crystal, space group, system, method, atomic volume [A^3/atom]
RhPSe, P2₁3, at 10 gigapascals, GGA-PBEsol, 15.3